DFT results

- amorphous multicomponent oxide with In, Ga and Zn cations in a mole ratio of 5:1:3, In atom (neighbours O at 2.07, 2.07, 2.09 and 2.17 Å; nearest metal Zn at 3.00 Å; 1.93 Å from the defect) at an O vacancy (charge +1; the missing O was bonded to 4 In; nearest metals In at 1.9 Å, In at 2.1 Å, In at 2.1 Å, In at 2.5 Å and Zn at 3.2 Å): LAK on r²SCAN geometries (remark: a learned potential made the glass; the structure isn't a minimum in HSE06; it may ionize in a larger cell; this form is never the stable one in HSE06) net s spin on the atom (in its PAW sphere) 0.026 electrons, net p spin on the atom (in its PAW sphere) 0.027 electrons, net d spin on the atom (in its PAW sphere) 0.008 electrons
- H-decorated O vacancy near the interface of amorphous Al2O3 on amorphous InGaZn4O7, 6.4 Å into the a-InGaZn4O7 from interface 1: TASK (remark: one site in one model; a metastable level in HSE06; the glass itself may hold the carrier; the passivant doesn't stay bonded at the defect; includes a wider rearrangement of the stack; the same calculation in HSE06 missed its lab check) transition level above valence band of amorphous InGaZn4O7 (+3/+2) 1.67 eV, transition level above valence band of amorphous InGaZn4O7 (+2/+1) 0.90 eV
- neutral F atom interacting with a neutral W atom in vacuum, lowest state found, referenced to the free atoms: scalar-relativistic LDA (remark: not checked against measurements) interaction energy (0.2 Å apart) 10372.9 eV, interaction energy (0.25 Å apart) 6360.2 eV, interaction energy (0.3 Å apart) 4105.3 eV, interaction energy (0.35 Å apart) 2723.4 eV, interaction energy (0.4 Å apart) 1871.3 eV, interaction energy (0.45 Å apart) 1327.0 eV
- a shorted capacitor of polar (Pca21) Hf0.5Zr0.5O2 (001) between W(110) electrodes, 8 cation planes thick, ordered alloy, bcc W strained to fit the film, abrupt single-domain model, polarization counted from cubic fluorite, with Ti in place of all the outermost cations at its top interface, at the top electrode: r²SCAN+rVV10 (remark: this method missed its lab check; includes any change in the interface's bonding) change in the electron barrier on polarization switching (pointing away from the electrode minus toward it) -0.17 eV, change in the electron barrier on polarization switching (pointing away from the electrode minus toward it, scaled to a thick film) -0.16 eV, effective screening length -0.013 Å
- gas-phase dissociation Si(vinyl)F2⁻ → SiF2 + C2H3⁻: ωB97M-V//ωB97X-D3(BJ) (remark: not checked against measurements) dissociation energy at 0 K 3.11 eV
- gaseous InCl2(OSiH3), name: dichloro(siloxo)indium: ωB97M-V//ωB97X-D3(BJ) In 5s share of the extra electron's orbital in the relaxed anion 40 %, Cl 3p share of the extra electron's orbital in the relaxed anion 22 %, In 5p share of the extra electron's orbital in the relaxed anion 22 %, O 2p share of the extra electron's orbital in the relaxed anion 6 %, share of the extra electron's orbital in the relaxed anion that lies outside the free atoms' occupied shells 6 %, root-mean-square radius of the extra electron's orbital in the relaxed anion 2.1 Å
- GaCl3 adsorbed on bare TiN(100), coverage 0.86 per nm², intact: r²SCAN+rVV10 (remark: partly dissociated, with a bond stretched by over 18%; at best metastable, as a reacted form is lower in r2SCAN+rVV10) shortest bond from adsorbate Ga to surface Ti 2.98 Å, shortest bond from adsorbate Cl to surface Ti 2.44 Å, largest change in Ga-Cl bond length on adsorption 0.547 Å
- ferroelectric orthorhombic hafnium dioxide, carbon–hydrogen defect pair (C_O–H_i), charge -1, at a 4-fold site of O, C1 symmetry, local vibrational mode: the highest of 3, mainly a stretch of C-H: DFT-r2SCAN isotope shift of the harmonic wavenumber (D in place of the defect's H) -789.9 cm-1, harmonic H/D wavenumber ratio (D in place of the defect's H) 1.360, isotope shift of the harmonic wavenumber (¹³C in place of ¹²C at the defect's C) -8.8 cm-1
- Ga2Li3 (R-3m, no. 166), geometry optimized at the r²SCAN level: DFT-HSE06 ballistic conductance per area (across the (0001) plane) 0.427 ×10¹⁵ S/m², ballistic conductance per area (across the (10-10) plane) 0.497 ×10¹⁵ S/m², ballistic conductance per area (across the (11-20) plane) 0.494 ×10¹⁵ S/m², ballistic conductance per area (across the (10-11) plane) 0.482 ×10¹⁵ S/m²
- a free-standing (110) film of 6 cation layers cut from tetragonal (P42/nmc) ZrO2, indexed on a 3.6 × 3.6 × 5.2 Å cell, bare: r²SCAN+rVV10 (remark: not checked against measurements; it may have no barrier to the lower form; only metastable) mean bond length in cation layer 1 (counted from the surface, mean of both faces) 2.086 Å, mean bond length in cation layer 2 (counted from the surface, mean of both faces) 2.153 Å, mean bond length in cation layer 3 (counted from the surface, mean of both faces) 2.155 Å
- neutral He atom interacting with a neutral V atom in vacuum, lowest-energy state found, μ > 0 for V(δ+) polarity: scalar-relativistic r²SCAN dipole moment (0.05 Å apart) 0.60 D, dipole moment (0.07 Å apart) 0.79 D, dipole moment (0.1 Å apart) 0.87 D, dipole moment (0.125 Å apart) 0.82 D, dipole moment (0.15 Å apart) 0.77 D, dipole moment (0.2 Å apart) 0.71 D
- gas-phase dissociation Hf(NMe2)3(OEt)⁺ → Hf(NMe2)2(OEt)⁺ + NMe2: ωB97M-V//ωB97X-D3(BJ) (remark: not checked against measurements) dissociation energy at 0 K 2.51 eV
- a-Al2O3 (7.2 OH/nm²), B2H6 adsorbed, lateral cell area 1.11 nm², under 10 Pa of gas: transition-state theory on HSE06-D3(BJ)//r²SCAN+rVV10 (remark: not checked against measurements; includes a surface proton's move; one patch of a glass that a learned potential made; the slab has a lower form) log10 of the equilibrium fractional coverage by the intact molecule, ignoring reactions (250 °C) -6.1
- Ru(tmm) adsorbed on Ru(0001) precovered with 11.8 O per nm², 1.02 nm² cell, tmm: trimethylenemethane: optB88-vdW//rev-vdW-DF2 (remark: the same calculation in rev-vdW-DF2 missed its lab check on clean surfaces; it binds differently on the clean surface) change in adsorption energy from the clean surface (positive if weaker) 1.03 eV
- interstitial Mg in amorphous GeO2, E_F = (E_VBM + E_CBM)/2: DD-PBE0 on r²SCAN geometries (remark: not checked against measurements; a learned potential made the glass) most stable charge state 2 e
- gas-phase reaction InEt3 → InHEt2 + C2H4: transition-state theory on PBE0-D3(BJ) (remark: not checked against measurements) log10 of the high-pressure rate constant in s⁻¹ (200 °C) -3.4, log10 of the high-pressure rate constant in s⁻¹ (300 °C) -0.6, log10 of the high-pressure rate constant in s⁻¹ (400 °C) 1.4
- InGaZnO4 (amorphous, low density, 4.75 g/cm³), In atom (bonded to 5 O at 1.99 to 2.37 Å), quenched structure 4, no defects: LAK on r²SCAN geometries (remark: such values missed their lab check, which had only other elements; a learned potential made the glass) quadrupole coupling C_Q of ¹¹⁵In -240 MHz
- isolated slab of 13 cation layers cleaved from bulk rutile GeO2 (P42/mnm) along the (001) plane, unpassivated: r²SCAN+rVV10 (remark: not checked against measurements) effective coordination number in cation layer 1 (counted from the surface, mean of both faces) 4.0, effective coordination number in cation layer 2 (counted from the surface, mean of both faces) 5.8, effective coordination number in cation layer 3 (counted from the surface, mean of both faces) 5.9, effective coordination number in cation layer 4 (counted from the surface, mean of both faces) 6.0, effective coordination number in cation layer 5 (counted from the surface, mean of both faces) 6.0, effective coordination number in cation layer 6 (counted from the surface, mean of both faces) 6.0
- dinickel silicide (Pnma, no. 62), randomly placed interstitial O atoms, concentration of 3.1 per 100 host sites: LDA on PBEsol geometries density of states at the Fermi level 0.42 states/(eV atom)
- CH2CO on W(110): detailed balance with unit sticking on rev-vdW-DF2 (remark: this method missed its lab check on binding energies) log10 of the desorption rate constant in s⁻¹ (200 °C) -13.1, log10 of the desorption rate constant in s⁻¹ (300 °C) -7.7, log10 of the desorption rate constant in s⁻¹ (400 °C) -3.9
- isolated O2 molecule on unsupported graphene with a V_6 pore (one hexagon removed) lined by 6 N atoms in place of C: r²SCAN+rVV10 zero-point correction to the energy relative to the free gas (at the transition state for passing through) 0.044 eV
- Si(100)-(2×1), with one Cl on each dimer atom, etch step (*Si)GeCl3 + Cl(g) → *Si• + GeCl4(g) (Cl• breaking the last Ge-Si back bond, from the Ge side; once the site has reacted with 2 Cl2; Ge in place of the reacting Si atom), 1.18 nm² cell: r²SCAN+rVV10 (remark: this method missed its lab check on barriers; a lower path may exist; includes the strain of a crowded layer; its electronic state is in doubt; semilocal DFT tends to lower or remove radicals' barriers) reverse barrier (from the adsorbed products) 4.11 eV
- amorphous multicomponent oxide with In, Ga and Zn cations in a mole ratio of 2:1:3, Ga atom (neighbours O at 1.82, 1.86, 1.91, 2.06 and 2.15 Å; nearest metal Zn at 2.66 Å), quenched structure 2, no defects: DFT-r2SCAN (remark: not checked against measurements; a learned potential made the glass) initial-state Ga 1s binding-energy shift (relative to its element's mean in the defect-free film) -0.09 eV
- reaction AlH2(Cp)* → AlH2* + (Cp)* on Al-terminated Al3Ta(110): optB88-vdW//rev-vdW-DF2 (remark: the same calculation in rev-vdW-DF2 missed its lab check) activation barrier from the adsorbed reactant 0.90 eV, energy of the transition state relative to the gas-phase reactant -1.55 eV
- β-silicon nitride (P6_3/m, no. 176), interstitial oxygen (O_i), defects of charge -2 at 1 × 10²⁰ cm⁻³, no scattering by free electrons or holes: r²SCAN + T-matrix and Boltzmann transport (remark: this method missed its lab check on dopants that give free carriers; the defect's scattering is probably a little low; this method makes the pure crystal's conductivity far too high) mean phonon-defect scattering rate from the force-constant change alone (2 THz) 0.32 ns⁻¹, mean phonon-defect scattering rate from the force-constant change alone (3 THz) 4.9 ns⁻¹, mean phonon-defect scattering rate from the force-constant change alone (4 THz) 5.5 ns⁻¹, mean phonon-defect scattering rate from the force-constant change alone (6 THz) 48 ns⁻¹, mean phonon-defect scattering rate from the force-constant change alone (8 THz) 110 ns⁻¹, mean phonon-defect scattering rate from the force-constant change alone (12 THz) 130 ns⁻¹
- vitreous HfSiO4, reaction Hf-O + H2 → Hf-H + H-O of one molecule with one Hf-O bond, minimum encountered when sampling such bonds: PBE0-D3(BJ) on r²SCAN+rVV10 geometries (remark: the same calculation in r2SCAN+rVV10 missed its lab check on reaction energies; a learned potential made the glass; the search is unsure in glasses with a metal; the attacked bond doesn't fully break) reaction energy (from the free gas and the empty glass, negative if favourable) 0.08 eV
- atomic Br adsorbed on bare Cu(111), coverage 1.14 per nm²: vdW-DF2 (remark: the same calculation in r2SCAN+rVV10 missed its lab check) adsorption energy (negative if bound) -2.62 eV, adsorption energy (against half a free Br2 molecule) -1.57 eV
- Os4LaSb12 (Im-3, no. 204), geometry optimized at the r²SCAN level: PBEsol + Boltzmann transport with a constant mean free path (remark: the same calculation in r2SCAN missed its lab check) ordinary weak-field Hall coefficient at 295 K (negative if electron-like) 19.4 ×10⁻¹⁰ m³/C
- low-cristobalite SiO2(101) (single-silanol coverage: 4.9 nm⁻²), band of the Si-O stretch of OH bonded to Si (mixed with the bend of OH bonded to Si; motion of the slab's own bonds; 4 modes per cell) at the reacting site before the step O-H* + Hf(NEtMe)4 → O-Hf(NEtMe)3* + HNEtMe, A_cell = 1.6 nm²: r²SCAN+rVV10 (remark: such values missed their lab check in r2SCAN+rVV10) harmonic wavenumber of the band's lowest mode 891 cm-1, harmonic wavenumber of the band's highest mode 952 cm-1
- reaction CNH2* → CNH* + H* on Si-terminated ZrSi2(021) (axes c < a < b): RPBE//rev-vdW-DF2 activation barrier from the adsorbed reactant 0.81 eV
- hexagonal La2O3(0001) hydroxylated to 10.0 OH groups/nm², surface O atom (bonded to H and 2 La, and to Hf of the adsorbate; level with the adsorbate-free surface's top heavy atom) beside the adsorbed product of the step O-H* + O-Hf(NMe2)3* → (O)2Hf(NMe2)2* + HNMe2 (earlier: Hf(NMe2)4 binds at O-H and loses NMe2 as HNMe2), adsorption density 0.83 nm⁻²: r²SCAN ΔSCF on r²SCAN+rVV10 geometries (remark: its lab check passed, but had no case like this; one of several forms of this termination; the surface is metastable, as it has a lower form; the substrate's O line converged slowly; the product may have lower forms; a little less sure, as it converged slowly) core-level O 1s binding-energy shift (relative to the substrate's own line) 2.79 eV, final-state (screening) part of the O 1s shift (relative to the substrate's own line) 1.34 eV
- thermal ALD of CoAl on Al/Co-terminated CoAl(110) from Co(Me-amd)2, then Al(CH3CH(CH2)CH3)3, doses: 10 Pa for 2 s then 100 Pa for 10 s, with 5 s purges, Me-amd: N,N'-dimethylacetamidinate: a mean-field microkinetic model on r²SCAN+rVV10//rev-vdW-DF2 (worse than guessing on published processes) (remark: this model missed its lab check; the model has no sink for the precursor's carbon, so any that stays limits growth; the precursor may be bound too weakly, as this method favours another spin; the slab's lower magnetic state isn't used; no growth of CoAl, with solid C favoured; that may be false, as this functional puts deposition too far uphill; not yet steady) net Al growth per cycle (200 °C) 0.010 atoms/nm², net Co growth per cycle (200 °C) 0.00 atoms/nm²